Computed values

ScTi4TaGa8 in C2/m, [001] axis strained uniaxially by -1%
functional: WC
DOS near E_F (about ±0.4 eV): 0.678 states/eV per atom

IrNi3Si4 in Cc
functional: r2SCAN meta-GGA
DOS near E_F (about ±0.4 eV): 0.261 states/eV per atom

Hf2Zr2Se5Te3 in Pm, -1.2% biaxial strain parallel to (100)
functional: PBE+D3(BJ)
DOS near E_F (about ±0.4 eV): 0.240 states/eV per atom
strain energy: 1.992 meV per atom
average in-plane normal stress (+ tensile, − compressive): -0.985 GPa

Ta4Co7Cu in C2/m, under biaxial strain of +1% in the (100) plane, other dimensions fixed
functional: DFT (PBEsol)
DOS near E_F (about ±0.4 eV): 1.371 states/eV per atom
strain energy: 4.408 meV per atom
average in-plane normal stress (+ tensile, − compressive): 5.932 GPa

W5Ge3 in I4/mcm
functional: r2SCAN meta-GGA
DOS near E_F (about ±0.4 eV): 0.552 states/eV per atom

ZrTiH2 in Pm
functional: DFT (PBE)
DOS near E_F (about ±0.4 eV): 0.640 states/eV per atom

Ti2NbN3 in Cmcm
functional: DFT (PBEsol)
DOS near E_F (about ±0.4 eV): 0.403 states/eV per atom
relative energy vs. I4/mmm ordering: -7.396 meV per atom

Ag2Ni3SbO8 in R-3m, pressurized to 12 GPa
functional: DFT-LDA
DOS near E_F (about ±0.4 eV): 0.434 states/eV per atom
degree of spin polarisation around E_F: 66.01 %
maximum local spin moment: 0.722 μB

Si8C5Ge3 in Cm
functional: PW91
DOS near E_F (about ±0.4 eV): 0.105 states/eV per atom

HfTiN2 in C2/m, chemically ordered, C2/m
functional: DFT (PBEsol)
DOS near E_F (about ±0.4 eV): 0.380 states/eV per atom

TaZrN2 in P-6
functional: WC
DOS near E_F (about ±0.4 eV): 0.361 states/eV per atom

KFeF3 in P4/mmm
functional: r2SCAN meta-GGA
remark: doubtful
DOS near E_F (about ±0.4 eV): 0.683 states/eV per atom